We ran HSE06 on r2SCAN+rVV10 geometries on Al_Hf at the 180° domain wall on (010) in polar orthorhombic Hf0.5Zr0.5O2 (space group Pca2_1) (tetragonal distortion pattern retained, polar layers in registry, cations ordered in alternating (001) planes, q = -1, defect at fractional coordinates (0, 0, 0) of the nonpolar parent, 53 Å² of wall per defect, wall migration without O atoms leaving their cation tetrahedra) (remark: not checked against measurements; the wall slides freely from some places; uncorrected for its images' field, which can attract the wall) and found that its ΔE_barrier for the DW to pass the defect, overall, easier direction is 0.481 eV and its overall activation energy for the domain wall to cross the defect, harder direction is 0.482 eV.
When an interstitial O at the 180° domain wall on (010) in polar orthorhombic (Pca21) HfO2 (with the tetragonal pattern kept and the polar layers in register, charge -2, defect at (0, 0, 0.5) of the non-polar parent's cell, one defect per 53 Å² of wall, wall moving with oxygen staying in its cation tetrahedron) is calculated with r2SCAN on r2SCAN+rVV10 geometries (remark: not checked against measurements; the defect partly reverses its neighbours; the defect changes its form as the wall passes; a layer can be half reversed, so the wall's places are only nominal; the extra O can hold its layer partly reversed; the wall slides freely from some places; uncorrected for its images' field, which can attract the wall), the ΔE_barrier for the DW to pass the defect, overall, easier direction is 0.583 eV and the overall activation energy for the domain wall to cross the defect, harder direction is 0.584 eV.
We ran r2SCAN+rVV10 on N in place of O at the 180° domain wall on (010) in polar orthorhombic (Pca21) HfO2 (with the tetragonal pattern kept and the polar layers in register, charge -1, defect at (0.25, 0.75, 0.25) of the non-polar parent's cell, 3-fold O site, one defect per 53 Å² of wall, wall moving with oxygen staying in its cation tetrahedron) (remark: not checked against measurements; uncorrected for its images' field, which can attract the wall) and found that its ΔE_barrier for the DW to pass the defect, overall, easier direction is 0.406 eV and its overall activation energy for the domain wall to cross the defect, harder direction is 0.407 eV.
When two Sc atoms substituting for Al, paired, at the 180° domain wall on (21-30) in wurtzite AlN (IDB* structure, kink-kink separation 2.5 cells, kink-mediated wall motion using the existing kinks, charge q = 0, defect at (0.333, 0.667, 0) + (-0.333, 0.333, -0.5) in nonpolar-parent fractional coordinates, areal density 1/(82 Å²) on the wall) is calculated with PBEsol on r2SCAN+rVV10 geometries (remark: not checked against measurements), the ΔE_barrier for the DW to pass the defect, overall, easier direction is 1.139 eV, the overall activation energy for the domain wall to cross the defect, harder direction is 1.139 eV and the clean-wall barrier for an equal wall area is 0.940 eV.